Computed values

DFT-r2SCAN run on ScZrAl [P4/nmm] finished: width of the photon-energy range with hyperbolic dispersion = 0.00 eV, average interband ε₂ between 800 and 2500 nm = 41